## Rb3Pb2CeSe6 (space group C2/m)
r²SCAN+rVV10 results
shortest Ce–Se bond length: 2.87 Å
shortest Pb–Se bond length: 3.02 Å
shortest Rb–Se bond length: 3.39 Å

## NaUI₄Br₂ (space group C2)
r²SCAN+U results
shortest U–Br bond length: 2.70 Å
shortest U–I bond length: 2.93 Å
shortest Na–Br bond length: 3.04 Å

## potassium calcium titanium chloride KCaTiCl₆ (space group C2/c)
r²SCAN+U+rVV10 results
shortest Ti–Cl bond length: 2.43 Å
shortest Ca–Cl bond length: 2.71 Å
shortest K–Cl bond length: 3.07 Å

## Cs2CaTa6Cl18 (space group R-3)
r2SCAN meta-GGA results
shortest Ta–Cl bond length: 2.46 Å
shortest Ca–Cl bond length: 2.78 Å
shortest Cs–Cl bond length: 3.62 Å

## barium strontium arsenide Ba₂SrAs₂ (space group P3̄m1)
r²SCAN+rVV10 results
shortest Ba–As bond length: 3.22 Å
shortest Sr–As bond length: 3.46 Å

## Sc4PdAgZn2 (space group R-3m)
r2SCAN meta-GGA results
shortest Sc–Pd bond length: 2.82 Å
shortest Sc–Zn bond length: 2.86 Å
shortest Sc–Ag bond length: 2.92 Å

## CuMg6CoO8 (space group P4/mmm)
r²SCAN+U results
shortest Mg–O bond length: 2.08 Å
shortest Cu–O bond length: 2.09 Å
shortest Co–O bond length: 2.10 Å

## Pb₂YSbO₆ (space group C2/m)
r2SCAN meta-GGA results
shortest Sb–O bond length: 1.98 Å
shortest Y–O bond length: 2.23 Å
shortest Pb–O bond length: 2.57 Å

## C₂₄H₂₆Co (space group P1̄)
r²SCAN+rVV10 results
shortest C–H bond length: 1.08 Å
C–C nearest-neighbor distance: 1.38 Å
shortest Co–C bond length: 2.03 Å

## NpTeCl (space group Pmmn)
r²SCAN+rVV10 results
shortest Np–Cl bond length: 2.76 Å
shortest Np–Te bond length: 3.13 Å

## La8PtIn2 (space group C2/m)
r2SCAN meta-GGA results
shortest La–Pt bond length: 2.88 Å
La–La nearest-neighbor distance: 3.15 Å
shortest La–In bond length: 3.39 Å

## Rb2InPuCl6 (space group P21/c)
r²SCAN+U results
shortest Pu–Cl bond length: 2.72 Å
shortest In–Cl bond length: 3.12 Å
shortest Rb–Cl bond length: 3.28 Å

## copper nickel selenide Cu₂Ni₃Se₈ (space group C2/m)
r2SCAN meta-GGA results
shortest Ni–Se bond length: 2.38 Å
shortest Cu–Se bond length: 2.43 Å

## intermetallic YCo₂Al₃ (space group Imma)
r2SCAN meta-GGA results
shortest Co–Al bond length: 2.47 Å
shortest Y–Co bond length: 3.00 Å

## intermetallic Mg₄Pd₂Ag₃ (space group P3̄m1)
r2SCAN meta-GGA results
shortest Mg–Ag bond length: 2.77 Å
shortest Mg–Pd bond length: 2.77 Å
Ag–Ag nearest-neighbor distance: 2.79 Å

## cesium mercury vanadium bromide CsHg₂VBr₈ (space group P1̄)
r²SCAN+rVV10 results
shortest V–Br bond length: 2.48 Å
shortest Hg–Br bond length: 2.56 Å
shortest Cs–Br bond length: 3.54 Å

## Sr2ZnO3 (space group Immm)
r2SCAN meta-GGA results
shortest Zn–O bond length: 1.99 Å
shortest Sr–O bond length: 2.50 Å

## Ta₃B₂P (space group P6₃/mmc)
r2SCAN meta-GGA results
shortest Ta–B bond length: 2.25 Å
shortest Ta–P bond length: 2.56 Å

## SrMgAg (space group Pnma)
r2SCAN meta-GGA results
shortest Mg–Ag bond length: 2.88 Å
shortest Sr–Ag bond length: 3.31 Å

## intermetallic La₄FeIn (space group Immm)
r2SCAN meta-GGA results
Fe–Fe nearest-neighbor distance: 2.32 Å
shortest La–Fe bond length: 2.80 Å
La–La nearest-neighbor distance: 3.30 Å
shortest La–In bond length: 3.53 Å

## PtCu3Zn4 (space group Pmma)
r2SCAN meta-GGA results
shortest Cu–Zn bond length: 2.55 Å
shortest Pt–Zn bond length: 2.61 Å

## Ti₆NSe₂ (space group C2/m)
r2SCAN meta-GGA results
shortest Ti–N bond length: 2.10 Å
shortest Ti–Se bond length: 2.55 Å

## cesium strontium chromium oxide CsSrCrO₄ (space group P2₁/m)
r²SCAN+U results
shortest Cr–O bond length: 1.70 Å
shortest Sr–O bond length: 2.51 Å
shortest Cs–O bond length: 3.13 Å

## intermetallic CuAg₂Zn (space group Imm2)
r2SCAN meta-GGA results
shortest Cu–Zn bond length: 2.48 Å
shortest Cu–Ag bond length: 2.69 Å
shortest Ag–Zn bond length: 2.70 Å